First-principles data

| compound | symmetry | method | result |
|---|---|---|---|
| ScTaPt6 | P4/mmm | DFT (r2SCAN) | mean Bader basin volume V_Bader of Sc 9.3 Å^3; mean Bader basin volume V_Bader of Ta 11.6 Å^3; mean Bader basin volume V_Bader of Pt 17.5 Å^3 |
| Fr2Ag2ZrSe4 | C222 | r2SCAN+rVV10 | mean Bader basin volume V_Bader of Fr 41.2 Å^3; mean Bader basin volume V_Bader of Ag 23.4 Å^3; mean Bader basin volume V_Bader of Zr 15.0 Å^3; mean Bader basin volume V_Bader of Se 36.0 Å^3 |
| RbTlTe5 | Cm | r2SCAN+rVV10 | mean Bader basin volume V_Bader of Rb 27.8 Å^3; mean Bader basin volume V_Bader of Tl 33.8 Å^3; mean Bader basin volume V_Bader of Te 39.2 Å^3 |
| Tl8Po3 | C2/m | r2SCAN+rVV10 | mean Bader basin volume V_Bader of Tl 29.9 Å^3; mean Bader basin volume V_Bader of Po 38.8 Å^3 |